Relaxed structures from a DFT study of F on O's site next to Mg on Zr's site in ZrO2 (P21/c)

They can include metastable forms and reference structures, such as a clean host or a free molecule. Learned potentials proposed many of the starting structures, and made any amorphous part.

A periodic cell (FMgO95Zr47, charge -1), relaxed in HSE06:
144
Lattice="-4.2653 -10.3944 -5.2491 4.2653 -10.3944 5.2491 -11.1837 5.1972 5.2491" pbc="T T T"
Zr -3.386 -10.185 -3.76
O -4.943 -9.076 -2.74
O -4.488 -11.733 -2.47
O -4.474 -6.545 -2.511
O -2.606 -14.693 -1.834
O -7.761 -9.51 -1.837
O -2.606 -9.493 -1.846
O -2.602 -4.259 -1.845
Zr -6.051 -10.612 -1.52
Zr -6.06 -5.447 -1.544
Zr -3.802 -13.216 -1.083
Zr -8.965 -8.023 -1.098
Zr -3.801 -8.023 -1.105
O -2.092 -17.291 -0.791
O -7.252 -12.096 -0.793
O -2.11 -12.084 -0.781
O -12.404 -6.888 -0.786
O -7.251 -6.915 -0.794
O -2.107 -6.887 -0.787
O -0.198 -19.513 -0.101
O -5.375 -14.328 -0.125
O -0.236 -14.321 -0.119
O -10.53 -9.13 -0.121
O -5.38 -9.131 -0.121
O -0.226 -9.117 -0.129
O -10.515 -3.934 -0.123
O -5.38 -3.937 -0.139
O -0.255 -3.928 -0.119
O -4.929 -11.659 0.136
O -10.068 -6.466 0.122
O -4.922 -6.457 0.116
O -3.036 -3.472 0.743
O -3.044 -13.89 0.794
O -8.195 -8.695 0.787
O -3.052 -8.691 0.788
O -13.319 -3.521 0.782
O -8.192 -3.491 0.792
Zr -1.318 -18.005 1.073
Zr -6.503 -12.781 1.102
Zr -1.337 -12.761 1.092
Zr -11.654 -7.573 1.097
Zr -6.487 -7.575 1.098
Zr -1.332 -7.585 1.097
Zr -11.647 -2.377 1.094
Zr -6.499 -2.365 1.106
Zr -1.288 -2.39 1.147
Zr -4.245 -15.381 1.524
Zr 0.905 -15.368 1.514
Zr -9.403 -10.173 1.532
Zr -4.255 -10.175 1.53
Zr -9.401 -4.978 1.524
Zr -4.229 -4.968 1.517
Zr 0.918 -4.978 1.517
Zr -4.243 0.218 1.522
Zr 0.948 -10.176 1.559
O -2.538 -16.495 1.829
O -7.695 -11.292 1.838
O -2.55 -11.292 1.837
O -12.844 -6.098 1.841
O -7.689 -6.092 1.825
O -2.537 -6.089 1.83
O -7.7 -0.884 1.829
O -2.532 -0.905 1.812
O -5.809 -14.255 2.501
O -0.68 -14.268 2.506
O -5.823 -9.054 2.503
O -0.709 -9.069 2.494
O -10.97 -9.048 2.506
O -10.964 -3.859 2.501
O -5.807 -3.859 2.488
O -0.662 -3.858 2.507
O -5.82 1.338 2.503
O -10.509 -6.52 2.746
O -5.355 -6.526 2.737
O -0.212 -6.536 2.742
O -10.519 -1.325 2.749
O -5.373 -1.329 2.744
O -5.353 -16.928 2.751
O -0.222 -11.751 2.753
O -10.509 -11.705 2.751
O -5.367 -11.726 2.756
O -8.613 -14.682 3.407
O -3.488 -14.703 3.419
O -8.637 -9.49 3.409
O -3.499 -9.502 3.418
O 1.617 -9.488 3.407
O -8.633 -4.295 3.404
O -3.473 -4.286 3.392
O -8.654 0.919 3.41
Zr -6.932 -15.811 3.72
Zr -12.078 -10.614 3.728
Zr -6.941 -10.618 3.735
Zr -1.783 -10.601 3.718
Zr -12.083 -5.407 3.722
Zr -6.929 -5.418 3.718
Zr -1.778 -5.431 3.727
Zr -12.081 -0.213 3.726
Zr -6.955 -0.204 3.721
Zr 0.385 -13.251 4.133
Zr -9.863 -13.241 4.149
Zr 0.481 -8.048 4.134
Zr -9.838 -2.817 4.149
Zr -9.889 2.444 4.139
Zr -4.689 -13.211 4.151
Zr -9.837 -8.006 4.155
Zr -4.705 -8.014 4.155
Zr -4.693 -2.82 4.15
F 2.16 -12.065 4.43
O -8.132 -6.894 4.45
O -8.141 -12.088 4.471
O -2.976 -12.099 4.46
O -2.989 -6.899 4.452
O -8.135 -1.693 4.451
O -6.258 -9.137 5.13
O -1.114 -9.14 5.131
O -6.263 -3.932 5.112
O -5.801 -11.662 5.377
O -0.64 -11.671 5.366
O -10.945 -11.647 5.366
O -10.963 -6.461 5.368
O -5.806 -6.458 5.354
O -0.669 -6.453 5.377
O -10.951 -1.258 5.367
O -5.801 -1.262 5.37
O -10.954 3.858 5.445
O -9.082 -8.704 6.026
O -3.932 -8.687 6.035
O -9.07 -3.489 6.026
O -3.929 -3.502 6.024
O -9.08 1.694 6.035
O 1.21 -8.684 6.05
Zr -2.223 -7.571 6.347
Zr -7.387 -7.531 6.383
Zr -7.359 -2.379 6.353
Zr -5.148 -10.154 6.782
Zr -5.159 -4.992 6.798
O -8.587 -11.294 7.095
O -8.601 -6.123 7.075
O -3.41 -6.087 7.081
O -8.573 -0.896 7.084
O -6.665 -3.815 7.728
O -6.728 -9.053 7.76
O -6.199 -6.524 7.97
Mg -7.801 -5.256 8.844

A periodic cell (FMgO95Zr47, charge -1), relaxed in DD-r2SCAN (20.6% exact exchange):
144
Lattice="-4.2734 -10.3983 -5.2344 4.2734 -10.3983 5.2344 -11.1317 5.1992 5.2344" pbc="T T T"
Zr -3.394 -10.195 -3.749
O -4.947 -9.077 -2.725
O -4.477 -11.739 -2.47
O -4.462 -6.549 -2.509
O -2.624 -14.724 -1.807
O -7.763 -9.538 -1.81
O -2.623 -9.52 -1.819
O -2.614 -4.279 -1.823
Zr -6.038 -10.612 -1.515
Zr -6.047 -5.444 -1.538
Zr -3.797 -13.216 -1.08
Zr -8.945 -8.021 -1.095
Zr -3.796 -8.021 -1.101
O -2.072 -17.323 -0.809
O -7.217 -12.125 -0.81
O -2.088 -12.114 -0.799
O -12.354 -6.916 -0.802
O -7.215 -6.943 -0.813
O -2.089 -6.911 -0.804
O -0.207 -19.525 -0.096
O -5.367 -14.336 -0.117
O -0.243 -14.33 -0.112
O -10.508 -9.137 -0.113
O -5.372 -9.137 -0.113
O -0.234 -9.124 -0.121
O -10.493 -3.938 -0.116
O -5.371 -3.939 -0.131
O -0.262 -3.931 -0.113
O -4.906 -11.662 0.129
O -10.031 -6.467 0.116
O -4.9 -6.457 0.111
O -3.05 -13.872 0.813
O -8.186 -8.675 0.806
O -3.057 -8.671 0.808
O -13.297 -3.499 0.801
O -8.183 -3.47 0.811
O -3.036 -3.454 0.757
Zr -1.309 -18.018 1.072
Zr -6.479 -12.792 1.099
Zr -1.327 -12.772 1.09
Zr -11.616 -7.581 1.096
Zr -6.463 -7.584 1.096
Zr -1.322 -7.594 1.095
Zr -11.609 -2.385 1.091
Zr -6.475 -2.372 1.104
Zr -1.28 -2.393 1.142
Zr -4.228 -15.393 1.52
Zr 0.907 -15.38 1.51
Zr -9.372 -10.184 1.528
Zr -4.238 -10.184 1.527
Zr -9.37 -4.986 1.52
Zr -4.212 -4.976 1.514
Zr 0.918 -4.986 1.515
Zr -4.227 0.212 1.519
Zr 0.952 -10.188 1.559
O -2.505 -16.476 1.804
O -7.648 -11.274 1.812
O -2.518 -11.273 1.812
O -12.785 -6.077 1.816
O -7.643 -6.071 1.8
O -2.504 -6.068 1.806
O -7.653 -0.862 1.804
O -2.504 -0.885 1.79
O -5.79 -14.26 2.501
O -0.675 -14.272 2.506
O -10.937 -9.051 2.506
O -5.804 -9.056 2.503
O -0.703 -9.07 2.495
O -10.93 -3.86 2.5
O -5.788 -3.86 2.488
O -0.657 -3.857 2.507
O -5.801 1.34 2.503
O -5.32 -16.937 2.737
O -0.203 -11.758 2.739
O -10.462 -11.714 2.738
O -5.334 -11.734 2.742
O -10.462 -6.526 2.733
O -5.321 -6.531 2.724
O -0.193 -6.542 2.728
O -10.47 -1.33 2.736
O -5.339 -1.333 2.731
O -8.592 -14.711 3.418
O -3.483 -14.734 3.431
O -8.617 -9.518 3.419
O -3.493 -9.53 3.43
O 1.61 -9.523 3.423
O -8.612 -4.322 3.416
O -3.465 -4.311 3.401
O -8.632 0.894 3.422
Zr -6.897 -15.813 3.71
Zr -12.028 -10.614 3.718
Zr -6.906 -10.618 3.725
Zr -1.762 -10.601 3.709
Zr -12.033 -5.404 3.712
Zr -6.893 -5.415 3.708
Zr -1.756 -5.429 3.717
Zr -12.03 -0.209 3.716
Zr -6.919 -0.201 3.713
Zr 0.4 -13.251 4.123
Zr -9.823 -13.244 4.138
Zr -4.661 -13.211 4.14
Zr -9.795 -8.005 4.143
Zr -4.676 -8.013 4.144
Zr 0.496 -8.049 4.124
Zr -9.795 -2.815 4.138
Zr -4.665 -2.817 4.14
Zr -9.844 2.447 4.128
O -8.085 -12.117 4.438
O -2.933 -12.129 4.427
F 2.189 -12.089 4.398
O -8.074 -6.921 4.418
O -2.947 -6.925 4.421
O -8.077 -1.72 4.419
O -6.228 -9.142 5.122
O -1.099 -9.146 5.124
O -6.233 -3.937 5.106
O -10.887 -11.651 5.346
O -0.611 -11.673 5.346
O -10.903 -6.462 5.349
O -5.761 -6.459 5.335
O -10.892 -1.257 5.346
O -5.756 -11.665 5.356
O -0.637 -6.455 5.355
O -5.757 -1.262 5.35
O -10.899 3.863 5.419
O -9.048 -8.686 6.028
O -3.914 -8.668 6.038
O -9.04 -3.467 6.032
O -3.912 -3.482 6.028
O -9.048 1.717 6.04
O 1.212 -8.663 6.056
Zr -2.191 -7.58 6.33
Zr -7.313 -2.388 6.337
Zr -7.337 -7.542 6.364
Zr -5.108 -10.165 6.763
Zr -5.122 -5 6.782
O -8.53 -6.105 7.039
O -3.358 -6.068 7.043
O -8.504 -0.873 7.045
O -8.518 -11.277 7.057
O -6.684 -9.056 7.744
O -6.627 -3.819 7.716
O -6.147 -6.531 7.945
Mg -7.748 -5.263 8.828

A periodic cell (FMgO95Zr47, charge -1), relaxed in r2SCAN:
144
Lattice="-4.2817 -10.4501 -5.2588 4.2817 -10.4501 5.2588 -11.1779 5.2251 5.2588" pbc="T T T"
Zr -3.404 -10.242 -3.769
O -4.964 -9.122 -2.74
O -4.485 -11.798 -2.481
O -4.472 -6.583 -2.52
O -2.631 -14.801 -1.811
O -7.787 -9.588 -1.814
O -2.63 -9.571 -1.822
O -2.621 -4.303 -1.826
Zr -6.055 -10.67 -1.52
Zr -6.065 -5.476 -1.543
Zr -3.811 -13.287 -1.087
Zr -8.977 -8.066 -1.102
Zr -3.81 -8.066 -1.108
O -2.078 -17.413 -0.817
O -7.241 -12.189 -0.818
O -2.094 -12.178 -0.807
O -12.396 -6.954 -0.811
O -7.24 -6.981 -0.821
O -2.095 -6.949 -0.812
O -0.211 -19.624 -0.099
O -5.39 -14.408 -0.119
O -0.247 -14.402 -0.114
O -10.548 -9.183 -0.115
O -5.394 -9.183 -0.116
O -0.237 -9.17 -0.123
O -10.534 -3.959 -0.117
O -5.394 -3.96 -0.133
O -0.265 -3.951 -0.115
O -4.92 -11.719 0.131
O -10.063 -6.498 0.117
O -4.915 -6.488 0.113
O -3.062 -13.938 0.822
O -8.216 -8.715 0.814
O -3.069 -8.711 0.816
O -13.347 -3.512 0.811
O -8.213 -3.484 0.819
O -3.048 -3.469 0.765
Zr -1.313 -18.103 1.079
Zr -6.501 -12.851 1.107
Zr -1.332 -12.831 1.097
Zr -11.656 -7.614 1.103
Zr -6.486 -7.617 1.103
Zr -1.326 -7.627 1.102
Zr -11.65 -2.392 1.099
Zr -6.498 -2.379 1.111
Zr -1.284 -2.401 1.149
Zr -4.247 -15.465 1.525
Zr 0.906 -15.451 1.515
Zr -9.409 -10.23 1.533
Zr -4.257 -10.23 1.532
Zr -9.407 -5.006 1.525
Zr -4.23 -4.995 1.518
Zr 0.918 -5.006 1.519
Zr -4.245 0.217 1.524
Zr 0.951 -10.233 1.562
O -2.517 -16.557 1.808
O -7.678 -11.327 1.817
O -2.529 -11.326 1.816
O -12.832 -6.103 1.818
O -7.672 -6.098 1.804
O -2.516 -6.096 1.81
O -7.682 -0.863 1.808
O -2.515 -0.887 1.794
O -5.817 -14.33 2.512
O -0.685 -14.343 2.516
O -10.982 -9.096 2.517
O -5.831 -9.101 2.513
O -0.711 -9.114 2.506
O -10.976 -3.878 2.511
O -5.815 -3.878 2.499
O -0.666 -3.876 2.517
O -5.828 1.347 2.514
O -10.5 -6.559 2.746
O -5.341 -6.564 2.738
O -0.193 -6.575 2.742
O -10.508 -1.337 2.75
O -5.358 -1.34 2.746
O -5.339 -17.022 2.751
O -10.499 -11.774 2.752
O -5.353 -11.793 2.756
O -0.204 -11.818 2.753
O -8.628 -14.788 3.439
O -8.652 -9.568 3.44
O 1.613 -9.574 3.442
O -8.647 -4.347 3.437
O -3.482 -4.335 3.422
O -8.668 0.895 3.443
O -3.5 -14.81 3.452
O -3.509 -9.581 3.451
Zr -6.924 -15.897 3.73
Zr -12.073 -10.672 3.737
Zr -6.933 -10.676 3.745
Zr -1.771 -10.659 3.729
Zr -1.765 -5.461 3.737
Zr -12.079 -5.436 3.732
Zr -6.921 -5.447 3.728
Zr -12.076 -0.214 3.736
Zr -6.946 -0.207 3.732
Zr 0.393 -13.321 4.14
Zr 0.491 -8.095 4.14
Zr -9.887 2.455 4.145
Zr -9.865 -13.313 4.156
Zr -4.685 -13.282 4.157
Zr -4.7 -8.058 4.161
Zr -9.837 -8.05 4.16
Zr -9.837 -2.833 4.155
Zr -4.689 -2.835 4.158
O -2.949 -12.192 4.443
F 2.192 -12.15 4.413
O -8.108 -6.959 4.433
O -2.963 -6.962 4.437
O -8.111 -1.732 4.435
O -8.118 -12.18 4.455
O -6.261 -9.189 5.145
O -1.113 -9.192 5.147
O -6.265 -3.958 5.129
O -10.928 -11.708 5.372
O -5.78 -11.722 5.382
O -0.617 -11.73 5.372
O -10.945 -6.493 5.375
O -5.785 -6.491 5.362
O -0.643 -6.486 5.382
O -10.934 -1.262 5.372
O -5.781 -1.267 5.376
O -10.945 3.887 5.441
O -9.088 -8.725 6.061
O -3.936 -8.708 6.071
O 1.21 -8.706 6.088
O -9.079 -3.481 6.065
O -3.934 -3.496 6.062
O -9.089 1.73 6.074
Zr -7.37 -7.575 6.395
Zr -2.205 -7.613 6.362
Zr -7.345 -2.395 6.369
Zr -5.136 -10.211 6.792
Zr -5.15 -5.02 6.811
O -8.557 -11.329 7.085
O -8.569 -6.131 7.068
O -3.38 -6.096 7.072
O -8.543 -0.874 7.073
O -6.721 -9.099 7.779
O -6.666 -3.84 7.752
O -6.178 -6.562 7.985
Mg -7.784 -5.296 8.873
